Computed values

compound	space group	system	functional	remark	result
gas-phase oxidative addition of CH$_3$OH to Co(CH$_2$CHCH$_2$)(CO)$_2$ to form CoH(CH$_2$CHCH$_2$)(CH$_3$O)(CO)$_2$	-	-	ωB97X-D3(BJ)	-	Hirshfeld charge on the Co in the first reactant -0.01 e; O-H distance (reacting bond in the second reactant) 0.96 Å; O-H Mayer bond order (reacting bond in the second reactant) 0.98; Hirshfeld charge on the O in the second reactant -0.26 e
cubic molybdenum	Im$\bar{3}$m, cubic	interstitial-substitutional B-F pair, with F replacing Mo and displaced from the ideal lattice site,, 108-site supercell	RPBE on rescaled r2SCAN geometries	not checked against measurements; may include binding to the vacancy beside F; the interaction reaches far, so further shells and periodic images may matter	binding energy (of the most stable configuration found, positive if they attract) 1.709 eV
amorphous multicomponent oxide with In, Ga and Zn cations in a mole ratio of 1:4:1	-	O atom (bonded to 3 Ga; 2.63 Å from the defect) at an O vacancy holding one H (charge -1; as H on metal; the missing O was bonded to 2 Ga and 1 Zn; nearest metals Zn at 1.6 Å, Ga at 1.7 Å, Ga at 1.9 Å, Ga at 3.2 Å and Ga at 3.2 Å)	DFT (r2SCAN)	not checked against measurements; a learned potential made the glass; metals trap two of the electrons, and in HSE06 such forms are almost never as stable as charge +1; without the cell's charged background, about 0.2 eV higher per unit of positive charge; with the core hole its sign may differ	initial-state O 1s binding-energy shift (relative to its element's mean in the defect-free film) -0.06 eV; initial-state O 1s binding-energy shift (relative to the same atom without the defect) -0.18 eV
hafnon (hafnium orthosilicate)	-	P–F defect pair (PSi–FO), charge +1, spin 1/2, about Cs symmetry, nucleus: Hf with 7 O at 2.09 to 2.26 Å and 1 F at 2.22 Å, 3.52 Å from the atom with the most spin	hybrid DFT (HSE06)	this charge is never the stable one	net spin on the atom (in its Voronoi cell) 0.011 electrons; net p spin on the atom (in its PAW sphere) 0.001 electrons; net d spin on the atom (in its PAW sphere) 0.010 electrons
gaseous GaMe2(vinyl)	-	name: dimethyl(vinyl)gallium	G0W0@ωB97X-D3(BJ)//ωB97X-D3(BJ)	not checked against measurements	binding energy of occupied level 8 (counted from the highest, with levels of like energy grouped) 18.6 eV; binding energy of occupied level 9 (counted from the highest, with levels of like energy grouped) 21.8 eV; binding energy of occupied level 10 (counted from the highest, with levels of like energy grouped) 23.9 eV; binding energy of occupied level 11 (counted from the highest, with levels of like energy grouped) 25.4 eV; binding energy of occupied level 12 (counted from the highest, with levels of like energy grouped) 25.5 eV
hexagonal indium(III) phosphide	P6$_3$mc, hexagonal	wurtzite structure, in shear on (10-10) along [-12-10], other stresses relaxed	DFT (r2SCAN)	-	true shear stress (at 1.4% shear strain) 0.47 GPa; true shear stress (at 3.5% shear strain) 1.17 GPa; true shear stress (at 7% shear strain) 2.30 GPa; true shear stress (at 10.5% shear strain) 3.31 GPa; true shear stress (at 14% shear strain) 4.20 GPa; true shear stress (at 17.5% shear strain) 4.90 GPa
Si$_2$Cl$_6$/GaN(10$\bar{1}$0) adsorption system with a bare substrate	-	coverage 1.01 per nm², reacted: split into Si2Cl4 (on Ga and N) and 2 × Cl (on Ga), 2 Si-Cl bonds opened	HSE06-D3//r2SCAN+rVV10	not checked against measurements; other products may be lower	reactive adsorption energy from the gas (negative if exothermic) -5.74 eV
Ti(CH3)2Cp2 adsorbed on Si/Ti-terminated C54-TiSi2(131) (axes a < b < c)	-	-	detailed balance with unit sticking on optB88-vdW//rev-vdW-DF2	the same calculation in rev-vdW-DF2 missed its lab check on binding energies	log10 of the desorption rate constant in s⁻¹ (200 °C) -2.2; log10 of the desorption rate constant in s⁻¹ (300 °C) 1.3; log10 of the desorption rate constant in s⁻¹ (400 °C) 3.7
C substituting for O together with added H near the amorphous SiO$_2$/amorphous InGaZnO$_4$ interface (structural model 2)	-	6.6 Å into the amorphous InGaZnO4 from interface 1	hybrid DFT (HSE06)	one site in one model; includes a wider rearrangement of the stack; not checked against measurements	binding energy (positive if bound) relative to a free H atom (charge +2 before and after) 2.29 eV; binding energy (positive if bound) relative to a free H atom (charge +1 before and after) 2.95 eV
barium and tungsten co-doped Hf$_{0.5}$Zr$_{0.5}$O$_2$, monoclinic P21/c polymorph, 3.12% and 3.12% of cation sites respectively	-	stress-free, one quasi-random Hf15Zr15BaWO64 cell	DFT (LDA)	-	mean static permittivity (at fixed strain) 19.7; lowest principal static permittivity (at fixed strain) 16.1; middle principal static permittivity (at fixed strain) 20.7; highest principal static permittivity (at fixed strain) 22.5
interstitially incorporated Ga in amorphous Ga$_2$O$_3$	-	charge +1, Fermi level at mid-gap, mean over cells' lowest sites	PBEsol on r2SCAN geometries	not checked against measurements; a learned potential made the glass; charge or spin leaves the guest in some cells	solution energy (against bulk Ga) -1.83 eV; solution energy (against a free Ga atom) -4.89 eV
H interstitial close to the SiO$_2$/Si(001) interface, 1.5% biaxially compressed	-	5.7 Å into the amorphous SiO2 from interface 1, bonded to 1 O at charge +1, bonded to 1 Si at charge -1, Fermi level at the VBM of Si, against H2 molecules	DFT (r2SCAN)	one site in one model; its depth differs with its charge; not checked against measurements	formation energy (charge -1) 2.36 eV
amorphous In-Ga oxide (In:Ga = 2:1)	-	O atom (bonded to 3 In and 1 Ga at 2.00 to 2.18 Å), defect-free, quenched sample 7	DFT (r2SCAN)	such values missed their lab check; a learned potential made the glass	quadrupole coupling C_Q of ¹⁷O -1.06 MHz; field-gradient asymmetry η 0.31
the gas-phase ligand exchange TaBr5 + SiH2I2 → TaBr4I + SiH2BrI	-	-	transition-state theory with Eckart tunneling on r2SCAN-D4//ωB97X-D3(BJ)	not checked against measurements	log10 of the rate constant in cm³ molecule⁻¹ s⁻¹ (100 °C, high-pressure limit) -26.1; log10 of the rate constant in cm³ molecule⁻¹ s⁻¹ (200 °C, high-pressure limit) -23.9; log10 of the rate constant in cm³ molecule⁻¹ s⁻¹ (300 °C, high-pressure limit) -22.5; log10 of the rate constant in cm³ molecule⁻¹ s⁻¹ (400 °C, high-pressure limit) -21.5
amorphous Ga-Zn oxide (Ga:Zn = 1:5)	-	O atom (bonded to 5 Zn at 1.94 to 2.26 Å), defect-free, quenched sample 7	DFT (r2SCAN)	such values missed their lab check; a learned potential made the glass	quadrupole coupling C_Q of ¹⁷O 2.43 MHz; field-gradient asymmetry η 0.40
bixbyite indium(III) oxide	Ia$\bar{3}$, cubic	Zr–N defect pair (ZrIn–NO), in its lowest form at each charge	DFT (r2SCAN)	the pair may not be bound; its two charges lie on unlike sites or axes; not checked against measurements	transition level above valence band (+2/0) 0.66 eV; pressure coefficient of the transition level's height above the valence band (+2/0) -11 meV/GPa; pressure coefficient of the transition level's depth below the conduction band (+2/0) 45 meV/GPa
cubic platinum dialuminide	Fm$\bar{3}$m, cubic	diffusion of interstitial Cl, at rest Cl takes a site of Pt and pushes that atom out	DFT (r2SCAN)	not checked against measurements; the lowest interstitial has a host atom off its site, which may take a high barrier to reach; in the undisturbed crystal it would dissolve less, bind to vacancies much more strongly and perhaps move faster; an unconverged hop may be higher; reaching this path from the most stable site may cost more	migration barrier for diffusion in three dimensions (without zero-point energy) 2.29 eV; migration barrier for diffusion in three dimensions (with zero-point energy) 2.29 eV
amorphous gallium zinc oxide with an atomic Ga:Zn ratio of 2:1	-	O atom (bonded to 2 Ga and 1 Zn; 3.63 Å from the defect) at interstitial H (charge +1; as a hydroxyl; nearest metals Ga at 2.4 Å, Ga at 2.4 Å, Ga at 2.6 Å, Ga at 2.9 Å and Ga at 2.9 Å)	LAK on r2SCAN geometries	such values missed their lab check; a learned potential made the glass; includes a lasting rearrangement of the glass	quadrupole coupling C_Q of ¹⁷O 5.94 MHz
the gas-phase silylation BBr3 + Si2Cl6 → BBr2SiCl3 + SiBrCl3	-	-	PW6B95-D3(BJ)//ωB97X-D3(BJ)	not checked against measurements	reaction enthalpy at 298 K -8.7 kJ/mol
amorphous multicomponent oxide with In, Ga and Zn cations in a mole ratio of 3:1:1	-	In atom (bonded to 5 O at 2.08 to 2.21 Å), defect-free, quenched sample 8	HSE06 on r2SCAN geometries	such values missed their lab check, which had only other elements; a learned potential made the glass	quadrupole coupling C_Q of ¹¹⁵In 297 MHz
β-gallium(III) oxide	-	W atom occupying a Ga lattice site (WGa), octahedral Ga site, charge +3	PBEsol (partly with r2SCAN force constants) + T-matrix	not checked against measurements; the defect's scattering is probably a little low; a charged defect's resonance can depend on the cell's size; the change in the bonds probably reaches beyond the atoms calculated	lowest resonant phonon-scattering frequency (sharp or broad, from the scattering phase shifts) 1.6 THz
Cl substituting for Al at the coincidence interface of RuAl(110) with O-terminated α-quartz SiO2(0001)	-	one solute atom per 1.26 nm², matched at 10:6 surface cells, rotated by 0°, SiO2 strained by 1.1% and -1%	RPBE	not checked against measurements; an idealized interface, with no sites tried inside the SiO2; the partner has distorted; the host has moments that may be an artifact; the interface was relaxed in a higher electronic state; the solute relaxes over 1 Å off that site	segregation energy from a substitutional site in bulk RuAl (negative if bound) (most stable site) -4.14 eV
pristine InAs(110)	-	etch step Br2(g) → Br (on 1 As) + Br (on 1 In) (Br2 breaking its Br-Br bond), 1.57 nm² cell	r2SCAN+rVV10	-	change in the cell's outward dipole (with the products adsorbed, from the surface before the step) -0.40 e Å
3C-silicon carbide	F$\bar{4}$3m, cubic	Pt at an interstitial site ($\mathrm{Pt_{i}}$), charge +2	DFT-PBEsol	from a small supercell, whose images affect the defect strongly	distance from Pt to C (the 4th nearest C) 2.45 Å; stretching force constant between Pt and C (the 4th nearest C) 3.2 eV/Å²; distance from Pt to Si (the 3rd nearest Si) 2.46 Å; stretching force constant between Pt and Si (the 3rd nearest Si) 6.5 eV/Å²